Relaxed structures from a DFT study of these cases:
- an O vacancy with added H near the interface of monoclinic HfO2(001) on amorphous SiO2
- an O vacancy near the interface of monoclinic HfO2(001) on amorphous SiO2

They can include metastable forms and reference structures, such as a clean host or a free molecule. Learned potentials proposed many of the starting structures, and made any amorphous part.

A periodic cell (HHf50O177Si39, charge +3), relaxed in r2SCAN:
267
Lattice="11.4649 0 0 0.1224 11.5557 0 0 0 26.6217" pbc="T T T"
O 0.535 4.064 0.021
O 10.456 1.834 0.086
O 2.858 8.625 0.078
O 7.91 8.836 0.116
O 3.408 11.298 0.085
O 1.165 6.71 0.206
O 6.062 4.138 0.28
O 2.742 2.267 0.493
O 0.554 9.28 0.492
O 7.41 0.243 0.603
O 9.621 5.249 0.55
Hf 5.641 11.379 0.615
O 5.449 6.973 0.731
Hf 3.534 6.751 0.875
Hf 9.962 8.99 0.953
Hf 0.743 2.206 1.192
Hf 7.686 4.477 1.192
Hf 4.646 3.162 1.344
Hf 9.084 0.769 1.371
Hf 2.354 10.068 1.527
Hf 0.09 5.554 1.55
O 3.535 4.883 1.74
Hf 6.778 7.99 1.655
O 1.141 0.287 1.787
O 8.239 2.672 1.794
O 5.772 9.712 1.87
O 10.592 7.333 2.012
O 5.403 1.428 2.352
O 7.694 6.14 2.446
O 10.073 10.668 2.409
O 0.844 3.744 2.526
O 3.22 8.316 2.557
O 10.759 1.715 2.737
O 8.561 8.645 2.727
O 6.229 4.005 2.797
O 3.769 10.927 2.804
O 1.582 6.235 2.852
O 3.445 2.808 3.207
O 10.266 5.08 3.23
O 8.075 0.527 3.269
O 1.166 9.692 3.259
O 5.828 7.553 3.484
Hf 7.06 2.255 3.63
Hf 0.262 11.51 3.632
Hf 2.545 4.583 3.663
Hf 9.434 6.927 3.678
Hf 4.758 9.309 3.723
Hf 3.896 1.022 3.997
Hf 10.784 3.319 4.117
Hf 6.25 5.658 4.123
Hf 1.696 7.899 4.097
Hf 8.601 10.278 4.074
O 1.86 0.718 4.443
O 6.583 10.009 4.447
O 8.778 2.985 4.506
O 4.248 5.357 4.462
O 11.152 7.51 4.595
O 5.78 1.271 5.028
O 1.221 3.586 5.099
O 8.138 5.885 5.111
O 10.474 10.499 5.082
O 3.558 8.203 5.151
O 11.067 1.422 5.369
O 6.509 3.734 5.363
O 1.978 6.026 5.428
O 8.867 8.346 5.385
O 4.291 10.67 5.37
O 3.504 2.014 5.888
O 10.405 4.358 5.946
O 1.279 8.958 5.926
O 8.203 11.276 5.936
O 5.877 6.545 6.043
Hf 1.516 1.676 6.267
Hf 8.397 4.005 6.292
Hf 3.854 6.306 6.326
Hf 10.773 8.58 6.321
Hf 6.203 10.924 6.262
Hf 9.825 0.373 6.712
Hf 5.228 2.702 6.666
Hf 0.682 5 6.742
Hf 7.61 7.312 6.744
Hf 3.017 9.616 6.723
O 4.255 4.473 7.132
O 6.598 9.075 7.08
O 2.072 11.417 7.137
O 8.904 2.203 7.17
O 11.245 6.809 7.27
O 6.12 1.012 7.669
O 1.541 3.304 7.723
O 3.894 7.91 7.747
O 10.803 10.226 7.723
O 8.477 5.613 7.775
O 11.47 1.219 8.017
O 6.909 3.586 7.962
O 2.338 5.853 8.046
O 9.273 8.153 8.049
O 4.685 10.479 7.974
O 8.727 0.029 8.544
O 4.145 2.352 8.519
O 1.887 9.227 8.533
O 11.006 4.619 8.614
O 6.554 6.993 8.672
Hf 7.772 1.812 8.861
Hf 3.215 4.133 8.94
Hf 5.564 8.757 8.898
Hf 0.993 11.044 8.929
Hf 10.112 6.433 9.004
Hf 4.593 0.555 9.283
Hf 9.353 9.787 9.343
Hf 0.072 2.82 9.358
Hf 6.968 5.147 9.351
Hf 2.384 7.457 9.357
O 7.348 9.459 9.667
O 2.617 0.097 9.805
O 4.974 4.902 9.804
O 9.508 2.331 9.957
O 0.4 6.984 9.974
O 6.484 0.797 10.267
O 1.897 3.092 10.311
O 4.248 7.707 10.334
O 8.813 5.337 10.432
O 11.176 10.021 10.375
O 7.166 3.275 10.507
O 0.335 0.941 10.648
O 5.068 10.124 10.584
O 2.697 5.554 10.652
O 9.544 7.87 10.779
O 4.194 1.634 11.047
O 1.908 8.77 11.121
O 11.102 3.875 11.241
O 8.887 11.01 11.165
Hf 9.069 3.612 11.418
Hf 7.006 10.43 11.428
O 6.605 6.173 11.539
Hf 2.291 1.102 11.614
Hf 4.606 5.901 11.57
Hf 11.474 8.045 11.67
Hf 5.955 2.146 11.83
Hf 3.623 9.33 11.818
Hf 1.436 4.487 11.967
Hf 10.647 11.531 11.956
O 4.986 3.957 12.422
Hf 8.21 7.117 12.359
O 7.327 8.84 12.492
O 3.284 11.109 12.469
O 2.508 2.894 12.818
O 1.324 6.852 12.758
O 6.098 0.136 12.854
O 7.617 2.635 12.942
O 10.228 6.382 12.938
O 10.643 9.591 12.862
O 3.905 7.63 12.955
O 0.788 0.346 13.084
O 9.734 1.365 13.226
O 3.22 5.29 13.268
O 9.493 3.94 13.549
Si 3.88 3.436 13.569
O 4.742 1.933 13.684
O 0.566 4.559 13.73
Si 2.663 6.791 13.667
H 10.154 9.422 13.694
Si 8.835 2.453 14.021
Si 10.581 5.142 14.01
O 1.722 9.628 14.248
Si 5.375 0.533 14.265
O 8.118 6.886 14.352
Si 1.092 11.148 14.495
O 4.505 11.057 14.977
O 3.822 3.696 15.126
O 2.46 7.303 15.183
O 11.12 10.944 15.239
O 6.534 0.806 15.315
O 9.461 8.91 15.338
O 1.985 0.383 15.463
O 8.47 2.364 15.586
O 10.38 5.135 15.595
Si 8.46 7.633 15.749
Si 1.924 8.768 15.65
Si 10.63 9.69 16.177
Si 3.382 11.189 16.158
O 0.471 8.728 16.34
Si 7.081 1.884 16.381
O 7.089 8.06 16.446
O 6.069 3.145 16.479
Si 4.601 3.86 16.525
O 2.94 9.667 16.538
O 4.711 5.454 16.689
O 9.249 6.866 16.953
Si 10.383 5.721 17.11
O 3.749 0.548 17.377
O 0.389 6.306 17.409
O 3.628 3.19 17.61
O 4.825 7.942 17.645
O 10.062 10.159 17.576
O 7.231 1.121 17.79
Si 6.346 8.518 17.806
O 6.569 10.116 17.782
Si 4.363 6.412 17.95
Si 3.231 1.799 18.32
O 10.077 4.683 18.328
O 2.81 6.326 18.322
O 1.647 1.675 18.559
Si 7.101 11.329 18.719
Si 1.272 6.409 18.766
O 5.268 5.808 19.137
Si 10.069 10.709 19.108
O 10.888 0.448 19.17
O 6.863 7.891 19.228
O 8.518 11.017 19.438
O 1.024 7.816 19.481
Si 0.531 1.476 19.731
O 4.016 1.778 19.706
O 0.773 5.226 19.747
Si 10.842 4.392 19.772
O 5.933 11.433 19.815
O 11.207 2.848 19.972
Si 6.349 6.578 20.055
O 10.686 9.601 20.097
O 7.588 5.604 20.351
O 1.866 10.069 20.444
Si 0.661 8.972 20.514
Si 4.841 0.813 20.697
O 9.927 4.817 21.037
O 1.251 0.961 21.099
O 5.885 1.711 21.522
O 5.554 6.865 21.453
O 3.837 11.538 21.545
Si 8.436 5.03 21.606
Si 2.238 11.205 21.557
O 5.262 4.214 21.882
O 0.548 8.458 22.047
O 7.778 3.617 22.128
Si 6.272 3.03 22.347
Si 5.067 5.709 22.488
O 8.378 6.158 22.793
O 3.566 5.823 23.024
O 1.715 10.603 22.997
Si 0.75 9.323 23.4
O 6.003 5.778 23.813
O 6.035 2.529 23.885
Si 7.384 6.548 24.028
O 10.789 9.803 23.974
O 10.086 0.69 24.323
O 1.661 4.757 24.299
O 7.101 8.112 24.277
O 11.263 2.957 24.384
Si 3.197 5.185 24.477
O 8.268 10.372 24.488
O 3.499 1.4 24.558
O 1.333 8.375 24.577
O 10.643 5.449 24.759
Si 9.79 10.748 24.795
Si 4.767 2.427 24.859
O 4.057 3.868 24.896
Si 0.32 4.348 25.028
Si 11.065 1.598 25.182
Si 7.257 9.38 25.277
O 8.07 5.965 25.396
O 3.448 6.225 25.64
O 1.087 1.032 25.675
O 5.916 10.163 25.686
Si 9.638 6.158 25.792
Si 2.728 1.063 25.946
O 10.094 7.671 26.018
Si 1.36 8.189 26.171
O 5.17 1.806 26.336
O 9.941 10.754 26.426

A periodic cell (HHf50O177Si39, charge +3), relaxed in r2SCAN:
267
Lattice="11.4649 0 0 0.1224 11.5557 0 0 0 26.6217" pbc="T T T"
O 10.45 1.823 0.048
O 0.522 4.059 -0.002
O 2.866 8.622 0.047
O 7.918 8.852 0.101
O 3.414 11.293 0.067
O 1.172 6.703 0.186
O 6.053 4.137 0.26
O 2.738 2.265 0.473
O 9.634 5.247 0.549
O 0.566 9.276 0.464
O 7.42 0.256 0.566
Hf 5.65 11.391 0.596
O 5.465 6.985 0.705
Hf 3.55 6.758 0.85
Hf 9.97 9.001 0.924
Hf 0.738 2.216 1.162
Hf 7.681 4.495 1.163
Hf 9.086 0.785 1.341
Hf 4.644 3.165 1.324
Hf 0.099 5.561 1.531
Hf 2.364 10.073 1.498
Hf 6.792 7.999 1.637
O 3.546 4.895 1.719
O 1.146 0.294 1.751
O 8.246 2.692 1.768
O 5.791 9.726 1.852
O 10.6 7.342 1.982
O 5.417 1.442 2.335
O 7.706 6.155 2.423
O 10.079 10.685 2.364
O 0.859 3.754 2.502
O 3.237 8.333 2.53
O 10.765 1.733 2.707
O 8.573 8.661 2.712
O 6.243 4.025 2.783
O 1.596 6.253 2.827
O 3.781 10.945 2.777
O 8.084 0.548 3.239
O 3.464 2.828 3.188
O 10.287 5.105 3.222
O 1.181 9.712 3.23
O 5.84 7.572 3.461
Hf 7.081 2.28 3.612
Hf 2.564 4.605 3.638
Hf 0.283 11.531 3.597
Hf 9.454 6.951 3.658
Hf 4.779 9.335 3.699
Hf 3.914 1.041 3.976
Hf 8.616 10.303 4.046
Hf 10.802 3.339 4.093
Hf 6.271 5.681 4.105
Hf 1.716 7.92 4.068
O 1.876 0.755 4.41
O 4.267 5.378 4.445
O 6.599 10.032 4.435
O 8.795 3.003 4.492
O 11.168 7.558 4.554
O 5.802 1.301 5.016
O 10.483 10.546 5.027
O 1.244 3.618 5.075
O 8.159 5.917 5.084
O 3.578 8.235 5.125
O 11.09 1.468 5.337
O 4.311 10.711 5.34
O 6.532 3.767 5.363
O 1.996 6.056 5.398
O 8.891 8.379 5.384
O 3.53 2.048 5.87
O 10.43 4.371 5.927
O 1.298 8.986 5.893
O 8.218 11.324 5.905
O 5.9 6.581 6.021
Hf 1.539 1.726 6.24
Hf 6.221 10.965 6.247
Hf 8.422 4.047 6.28
Hf 3.875 6.339 6.296
Hf 10.799 8.604 6.298
Hf 9.836 0.443 6.654
Hf 5.254 2.726 6.657
Hf 0.705 5.026 6.716
Hf 7.634 7.335 6.731
Hf 3.034 9.663 6.686
O 4.296 4.512 7.123
O 6.63 9.111 7.061
O 2.076 11.462 7.086
O 8.935 2.275 7.185
O 11.221 6.807 7.198
O 10.797 10.299 7.634
O 6.151 1.054 7.674
O 1.574 3.337 7.71
O 8.488 5.642 7.738
O 3.921 7.955 7.714
O 4.707 10.529 7.944
O 0.013 1.28 7.994
O 6.922 3.616 7.988
O 2.372 5.897 7.998
O 9.303 8.168 8.084
O 8.74 0.124 8.494
O 4.166 2.393 8.51
O 1.917 9.288 8.473
O 11.048 4.641 8.62
O 6.564 7.019 8.66
Hf 7.815 1.901 8.898
Hf 3.229 4.168 8.894
Hf 5.586 8.792 8.867
Hf 1.016 11.105 8.883
Hf 10.156 6.441 9.002
Hf 9.338 9.903 9.227
Hf 4.633 0.6 9.28
Hf 6.974 5.178 9.35
Hf 2.426 7.521 9.296
Hf 0.046 2.829 9.38
O 7.362 9.489 9.619
O 2.64 0.182 9.748
O 4.966 4.926 9.833
O 0.438 7.117 9.821
O 9.517 2.438 10.026
O 11.182 10.01 10.216
O 6.535 0.856 10.287
O 1.898 3.15 10.32
O 8.811 5.355 10.345
O 4.308 7.725 10.323
O 5.098 10.199 10.534
O 0.343 0.926 10.621
O 7.167 3.345 10.587
O 2.674 5.599 10.607
O 9.631 7.732 11.022
O 2.025 8.862 11.018
O 4.224 1.685 11.064
O 8.925 10.913 11.051
O 11.137 3.949 11.312
Hf 7.043 10.436 11.405
Hf 9.071 3.755 11.549
Hf 0.089 8.316 11.532
Hf 2.256 1.144 11.572
Hf 4.597 5.93 11.578
O 6.593 6.133 11.6
Hf 3.702 9.394 11.794
Hf 5.99 2.174 11.857
Hf 1.483 4.544 11.892
Hf 10.628 11.393 12.026
Hf 8.188 7.124 12.393
O 7.119 8.777 12.39
O 3.243 11.156 12.424
O 4.95 3.969 12.508
O 1.141 6.896 12.67
O 6.086 0.131 12.835
O 2.459 2.926 12.83
O 10.908 9.655 12.808
O 3.809 7.676 12.916
O 7.744 2.649 12.983
O 9.481 5.274 13.048
O 0.747 0.538 13.105
O 3.062 5.372 13.212
O 9.255 0.601 13.411
Si 3.865 3.328 13.588
Si 2.518 6.879 13.565
O 4.715 1.879 13.728
O 10.057 2.979 13.821
O 0.515 4.653 13.907
Si 8.789 1.964 14.087
Si 5.317 0.428 14.243
Si 10.338 4.532 14.224
O 1.722 9.731 14.222
O 8.421 7.225 14.343
Si 1.093 11.255 14.471
H 1.07 4.451 14.675
O 4.441 10.92 14.903
O 3.685 3.707 15.11
O 2.309 7.336 15.094
O 11.174 11.087 15.286
O 2.043 0.448 15.427
O 6.407 0.654 15.366
O 8.341 2.155 15.635
Si 1.808 8.807 15.586
O 9.257 9.25 15.738
O 10.239 4.772 15.788
Si 8.544 7.793 15.847
Si 3.354 11.125 16.122
O 0.342 8.732 16.23
Si 10.641 9.885 16.249
Si 6.944 1.752 16.415
O 5.923 3.018 16.456
Si 4.475 3.767 16.534
O 7.086 7.859 16.514
O 2.834 9.638 16.532
O 4.614 5.349 16.745
O 9.406 6.887 16.893
Si 10.387 5.65 17.176
O 3.761 0.441 17.359
O 0.445 6.17 17.375
O 3.474 3.063 17.574
O 4.805 7.862 17.663
O 10.455 10.472 17.707
O 7.091 1.044 17.847
Si 6.33 8.419 17.826
O 6.553 10.015 17.772
Si 4.347 6.339 18.001
Si 3.193 1.654 18.322
O 2.808 6.297 18.426
O 10.066 4.743 18.484
O 1.625 1.457 18.637
Si 7.061 11.22 18.736
Si 1.257 6.491 18.764
O 5.296 5.735 19.154
Si 10.106 10.825 19.237
O 6.853 7.838 19.262
O 1.011 7.984 19.3
O 8.504 10.933 19.395
O 10.724 0.65 19.58
O 4.051 1.68 19.665
Si 0.571 1.526 19.892
Si 10.889 4.491 19.902
O 0.701 5.487 19.892
O 5.925 11.288 19.87
O 11.49 3.02 20.037
Si 6.361 6.52 20.083
O 10.698 9.674 20.197
O 7.614 5.568 20.396
O 1.881 10.152 20.446
Si 0.695 9.031 20.477
Si 4.871 0.75 20.7
O 1.329 1.027 21.245
O 9.942 4.775 21.175
O 5.931 1.689 21.461
O 5.555 6.821 21.47
Si 2.277 11.224 21.618
O 3.88 11.531 21.608
Si 8.433 5.003 21.676
O 5.259 4.177 21.885
O 0.646 8.426 21.986
O 7.775 3.588 22.177
Si 6.27 2.989 22.335
Si 5.058 5.668 22.499
O 8.353 6.139 22.85
O 3.55 5.793 23.008
O 1.751 10.564 23.026
Si 0.774 9.276 23.363
O 5.976 5.74 23.838
O 6.007 2.468 23.858
O 10.796 9.759 23.901
Si 7.345 6.526 24.071
O 10.111 0.655 24.273
O 1.638 4.763 24.288
O 7.06 8.089 24.3
O 11.258 2.941 24.357
O 8.282 10.335 24.441
O 3.483 1.378 24.54
Si 3.179 5.167 24.464
O 1.326 8.327 24.552
O 10.605 5.425 24.741
Si 9.81 10.71 24.738
Si 4.746 2.404 24.838
O 4.037 3.845 24.871
Si 0.297 4.337 25.007
Si 11.064 1.575 25.148
Si 7.259 9.382 25.261
O 8.041 5.954 25.444
O 3.454 6.207 25.624
O 1.084 1.022 25.657
O 5.926 10.182 25.665
Si 9.628 6.152 25.79
Si 2.72 1.054 25.933
O 10.086 7.665 25.994
Si 1.367 8.179 26.148
O 5.159 1.802 26.318
O 9.958 10.733 26.368

A periodic cell (HHf50O177Si39, charge +3), relaxed in r2SCAN:
267
Lattice="11.4649 0 0 0.1224 11.5557 0 0 0 26.6217" pbc="T T T"
O 0.539 4.059 0.013
O 10.461 1.831 0.077
O 2.867 8.619 0.07
O 7.919 8.83 0.109
O 3.415 11.293 0.076
O 1.169 6.708 0.197
O 6.081 4.134 0.29
O 2.751 2.263 0.487
O 9.631 5.248 0.542
O 0.565 9.278 0.483
O 7.417 0.239 0.597
Hf 5.649 11.373 0.616
O 5.458 6.973 0.717
Hf 3.544 6.748 0.876
Hf 9.973 8.985 0.944
Hf 0.751 2.204 1.182
Hf 7.706 4.469 1.2
Hf 4.66 3.155 1.343
Hf 9.094 0.762 1.36
Hf 0.102 5.551 1.544
Hf 2.365 10.065 1.517
Hf 6.79 7.977 1.647
O 3.557 4.88 1.74
O 1.149 0.282 1.77
O 8.254 2.663 1.795
O 5.793 9.703 1.868
O 10.603 7.327 2.004
O 5.419 1.421 2.351
O 7.708 6.133 2.447
O 10.085 10.662 2.393
O 0.859 3.74 2.518
O 3.235 8.312 2.549
O 10.769 1.713 2.722
O 8.574 8.636 2.719
O 6.249 3.994 2.813
O 1.6 6.23 2.842
O 3.79 10.923 2.789
O 3.462 2.802 3.198
O 10.278 5.076 3.222
O 1.183 9.689 3.249
O 8.089 0.518 3.262
O 5.835 7.538 3.473
Hf 7.084 2.247 3.637
Hf 0.275 11.508 3.614
Hf 2.565 4.577 3.655
Hf 9.446 6.921 3.674
Hf 4.774 9.301 3.714
Hf 3.921 1.017 3.986
Hf 10.797 3.315 4.107
Hf 6.268 5.653 4.13
Hf 1.712 7.896 4.087
Hf 8.612 10.267 4.059
O 1.88 0.72 4.418
O 6.597 9.99 4.446
O 8.793 2.989 4.504
O 4.267 5.338 4.471
O 11.169 7.505 4.579
O 5.802 1.265 5.027
O 10.484 10.495 5.05
O 1.237 3.583 5.088
O 8.156 5.877 5.114
O 3.576 8.196 5.142
O 11.08 1.414 5.338
O 6.535 3.733 5.403
O 1.999 6.024 5.423
O 8.881 8.335 5.383
O 4.31 10.665 5.36
O 3.53 2.021 5.875
O 10.426 4.343 5.947
O 1.295 8.951 5.913
O 8.214 11.258 5.92
O 5.892 6.552 6.039
Hf 1.536 1.675 6.235
Hf 8.421 3.996 6.312
Hf 3.872 6.301 6.328
Hf 10.789 8.574 6.308
Hf 6.221 10.907 6.26
Hf 9.834 0.367 6.677
Hf 5.246 2.691 6.676
Hf 0.705 5.001 6.735
Hf 7.63 7.294 6.749
Hf 3.034 9.607 6.709
O 8.884 2.178 7.148
O 6.618 9.06 7.091
O 2.1 11.416 7.098
O 4.3 4.48 7.15
O 11.262 6.806 7.256
O 6.135 0.999 7.668
O 1.585 3.299 7.708
O 3.906 7.905 7.743
O 10.802 10.229 7.666
O 8.491 5.599 7.784
O 0.03 1.228 7.957
O 9.286 8.133 8.049
O 4.7 10.467 7.968
O 6.936 3.562 8.056
O 2.358 5.848 8.053
O 8.723 0.016 8.521
O 4.161 2.346 8.512
O 1.906 9.238 8.52
O 11.054 4.622 8.6
O 6.562 6.961 8.689
Hf 7.798 1.79 8.88
Hf 3.259 4.142 8.945
Hf 5.558 8.735 8.899
Hf 1.011 11.063 8.883
Hf 10.152 6.429 9.013
Hf 4.597 0.542 9.265
Hf 0.151 2.813 9.302
Hf 9.333 9.778 9.305
Hf 7.019 5.147 9.409
Hf 2.364 7.467 9.37
O 7.327 9.442 9.677
O 2.629 0.13 9.778
O 9.581 2.358 9.846
O 5.023 4.853 9.854
O 0.402 7.007 9.971
O 11.146 10.107 10.245
O 6.472 0.784 10.271
O 1.948 3.107 10.31
O 4.255 7.703 10.343
O 8.88 5.307 10.431
O 0.37 0.95 10.594
O 5.043 10.134 10.591
O 7.273 3.197 10.691
O 2.738 5.562 10.657
O 9.535 7.896 10.813
O 4.198 1.672 11.039
O 1.897 8.769 11.115
O 11.182 3.885 11.198
O 8.858 10.971 11.154
Hf 9.24 3.552 11.383
Hf 6.986 10.408 11.431
O 6.637 6.156 11.537
Hf 2.251 1.148 11.593
Hf 4.625 5.909 11.575
Hf 5.909 2.094 11.84
Hf 11.438 8.063 11.758
Hf 3.59 9.348 11.825
Hf 10.664 11.403 11.874
Hf 1.468 4.531 11.986
Hf 8.202 7.146 12.388
O 3.216 11.142 12.437
O 5 3.949 12.47
O 7.239 8.826 12.515
O 1.343 6.793 12.736
O 10.879 9.668 12.745
O 2.496 2.925 12.834
O 6.134 0.176 12.881
O 9.34 1.678 12.861
O 10.234 6.463 12.981
O 3.903 7.638 12.956
O 0.693 0.513 13.08
O 3.235 5.289 13.302
O 7.196 2.899 13.492
Si 3.868 3.433 13.591
O 9.368 4.064 13.58
O 4.659 1.885 13.688
O 0.481 4.534 13.696
Si 2.67 6.798 13.666
H 6.75 3.645 13.918
Si 10.551 5.21 14.035
Si 8.75 2.583 14.075
O 1.719 9.687 14.191
Si 5.35 0.524 14.29
O 8.06 6.839 14.367
Si 1.022 11.191 14.426
O 4.468 11.031 14.96
O 3.909 3.709 15.146
O 11.036 10.987 15.14
O 2.42 7.337 15.16
O 1.929 0.398 15.419
O 6.493 0.796 15.362
O 9.29 8.925 15.387
O 8.549 2.275 15.64
O 10.412 5.194 15.622
Si 1.848 8.803 15.586
Si 8.358 7.623 15.765
Si 10.529 9.72 16.057
Si 3.311 11.187 16.117
O 0.361 8.732 16.182
Si 7.115 1.834 16.425
O 6.953 7.997 16.434
O 6.16 3.15 16.481
O 2.843 9.68 16.521
Si 4.675 3.853 16.555
O 4.806 5.443 16.726
O 9.122 6.828 16.971
Si 10.324 5.766 17.145
O 3.705 0.536 17.334
O 0.274 6.445 17.497
O 10.098 10.253 17.491
O 3.701 3.163 17.621
O 4.74 7.938 17.697
O 7.247 1.077 17.831
Si 6.276 8.492 17.814
O 6.561 10.082 17.794
Si 4.325 6.387 17.962
O 2.756 6.198 18.195
Si 3.244 1.777 18.312
O 10.061 4.669 18.32
O 1.66 1.71 18.576
Si 7.131 11.265 18.749
Si 1.271 6.404 18.774
Si 10.119 10.678 19.053
O 10.921 0.422 19.221
O 5.173 5.812 19.205
O 6.819 7.862 19.224
O 8.563 10.94 19.427
O 1.244 7.791 19.557
O 4.053 1.704 19.679
O 0.756 5.216 19.738
Si 0.546 1.484 19.751
Si 10.825 4.384 19.765
O 5.984 11.376 19.868
O 11.189 2.84 19.974
O 10.761 9.507 19.956
Si 6.31 6.564 20.072
O 7.55 5.58 20.341
Si 0.731 8.972 20.497
O 1.888 10.116 20.451
Si 4.875 0.78 20.708
O 9.909 4.826 21.022
O 1.289 1.001 21.121
O 5.905 1.715 21.506
O 5.564 6.87 21.492
Si 8.419 5.029 21.595
Si 2.259 11.234 21.58
O 3.865 11.542 21.58
O 5.265 4.212 21.894
O 0.555 8.494 22.035
O 7.782 3.614 22.132
Si 6.278 3.026 22.348
Si 5.07 5.704 22.51
O 8.363 6.163 22.776
O 3.566 5.816 23.034
O 1.724 10.624 23.012
Si 0.759 9.339 23.397
O 6.005 5.766 23.835
O 6.04 2.514 23.88
Si 7.384 6.547 24.025
O 10.793 9.805 23.971
O 10.086 0.688 24.315
O 1.669 4.737 24.296
O 7.098 8.11 24.273
O 11.26 2.954 24.375
Si 3.2 5.172 24.483
O 8.269 10.368 24.482
O 3.507 1.395 24.554
O 1.341 8.381 24.568
O 10.652 5.448 24.749
Si 9.791 10.747 24.788
Si 4.775 2.418 24.858
O 4.069 3.861 24.901
Si 0.323 4.342 25.021
Si 11.068 1.594 25.173
Si 7.26 9.376 25.273
O 8.083 5.968 25.386
O 3.446 6.214 25.645
O 1.093 1.034 25.666
O 5.92 10.159 25.687
Si 9.648 6.158 25.784
Si 2.733 1.06 25.94
O 10.106 7.67 26.008
Si 1.369 8.187 26.161
O 5.18 1.801 26.335
O 9.945 10.752 26.418
